According to r2SCAN+U, Sr₂Mn(PO₄)(P₂O₇) (P2₁/c) has a mean electron effective mass of 2.90 m_e.
According to r2SCAN+rVV10, C₈H₁₂Cl₂CuN₆ (P2₁/c) has a mean electron effective mass of 24.00 m_e.
At the r2SCAN meta-GGA level, TlEuW2O8 (C2/c) shows a mean electron effective mass of 13.00 m_e.
At the r2SCAN+rVV10 level, C16H11NOS (Cc) shows a mean electron effective mass of 6.80 m_e.
According to r2SCAN meta-GGA, manganese indium zirconium sulfide (MnIn₂Zr₂S₆) (C2/m) has a mean electron effective mass of 0.98 m_e.
According to r2SCAN meta-GGA, KCu3Se2 (C2/m) has a mean electron effective mass of 0.22 m_e.
According to r2SCAN meta-GGA, silver niobium sulfide (Ag₇NbS₆) (P1) has a mean electron effective mass of 0.29 m_e.
According to r2SCAN meta-GGA, stephanite (Ag₅SbS₄) has a mean electron effective mass of 0.28 m_e.
According to r2SCAN meta-GGA, TmAc₃P₂N₆ (P3̄m1) has a mean electron effective mass of 0.69 m_e.
At the r2SCAN+U level, ZnInMoO4 (Imma) shows a mean electron effective mass of 0.32 m_e.
At the r2SCAN meta-GGA level, BiBO3 (P2/c) shows a mean electron effective mass of 1.10 m_e.
According to r2SCAN meta-GGA, calcium gallium iridium oxide (Ca₂GaIrO₆) (C2/m) has a mean electron effective mass of 4.10 m_e.
At the r2SCAN+rVV10 level, Cs3Sc3SnS8 (R-3m) shows a mean electron effective mass of 0.35 m_e.
At the r2SCAN+rVV10 level, (H3O)(HF)3F (P-1) shows a mean electron effective mass of 0.58 m_e.
According to r2SCAN meta-GGA, strontium indium tantalum oxide (SrInTaO₅) (C2/c) has a mean electron effective mass of 0.48 m_e.
At the r2SCAN meta-GGA level, Ba₄Bi₃SbO₁₂ (C2/m) shows a mean electron effective mass of 0.48 m_e.
At the r2SCAN+U+rVV10 level, lithium manganese tin bromide (Li₂MnSnBr₆) (R3) shows a mean electron effective mass of 2.90 m_e.
At the r2SCAN+rVV10 level, potassium gadolinium zinc sulfide (KGdZnS₃) (Cmcm) shows a mean electron effective mass of 1.50 m_e.
According to r2SCAN meta-GGA, thallium(I) nitrate-II has a mean electron effective mass of 4.00 m_e.
At the r2SCAN+rVV10 level, yttrium cobalt chloride (Y₇CoCl₁₂) (R3̄) shows a mean electron effective mass of 5.80 m_e.
At the r2SCAN meta-GGA level, strontium zinc palladium oxide (Sr₃ZnPdO₆) (R3̄c) shows a mean electron effective mass of 7.60 m_e.
According to r2SCAN+rVV10, cesium copper sulfide (CsCuS₄) (P1̄) has a mean electron effective mass of 0.87 m_e.
At the r2SCAN meta-GGA level, K₃LiAs₂O₇ (C222₁) shows a mean electron effective mass of 0.55 m_e.
According to r2SCAN meta-GGA, potassium sodium hafnium sulfide (KNaHfS₃) (C2/m) has a mean electron effective mass of 0.99 m_e.
At the r2SCAN meta-GGA level, Sr5Mo2N7 (P-1) shows a mean electron effective mass of 1.80 m_e.
According to r2SCAN+rVV10, rubidium lead tantalum sulfide (RbPbTaS₄) (P2₁/m) has a mean electron effective mass of 2.10 m_e.
At the r2SCAN meta-GGA level, Li₄VTe₃O₁₂ (P2) shows a mean electron effective mass of 12.00 m_e.
According to r2SCAN+rVV10, CsPbI₂F (P4/mmm) has a mean electron effective mass of 0.23 m_e.
According to r2SCAN meta-GGA, barium tantalum oxide (BaTa₆O₁₆) (Amm2) has a mean electron effective mass of 0.74 m_e.
According to r2SCAN+U, Li₂RaMnV₂O₈ (P3̄) has a mean electron effective mass of 11.00 m_e.
At the r2SCAN+U level, CdNi₂AsO₆ (P1) shows a mean electron effective mass of 7.70 m_e.
At the r2SCAN meta-GGA level, Sr₂MgTeO₆ (C2/m) shows a mean electron effective mass of 0.46 m_e.